Simulation summary

Within hybrid DFT (HSE06), a stack of SiO2 on Si(110) (interface 2) (remark: one small model of the interface; this method missed its lab check) is found to have a ΔEv (Si VBM − a-SiO2 VBM) of 3.60 eV and a conduction-band discontinuity ΔEc, amorphous SiO2 minus Si of 2.75 eV. Within hybrid DFT (HSE06), a stack of orthorhombic Hf0.5Zr0.5O2(100) on amorphous SiO2 (interface index 2) (remark: one small model of the interface; this method missed its lab check) is found to have a valence band offset (VBM of orthorhombic Hf0.5Zr0.5O2 less that of amorphous SiO2) of 0.45 eV and a conduction band offset (CBM of amorphous SiO2 less that of orthorhombic Hf0.5Zr0.5O2) of 1.45 eV. an Al2O3/Ge(001) stack (interface 2, the lower (001) face of Ge against Al2O3) was studied in DFT (r2SCAN) (remark: one small model of the interface; the same calculation in HSE06 missed its lab check), where its ΔEv (Ge VBM − a-Al2O3 VBM) equals 1.65 eV and its conduction-band discontinuity ΔEc, amorphous Al2O3 minus Ge equals 2.46 eV. Within HISS, a stack of pseudomorphic Ge on Si(001) (interface 2) (remark: the same calculation in HSE06 missed its lab check) is found to have a valence band offset (VBM of Ge less that of Si) of 1.03 eV.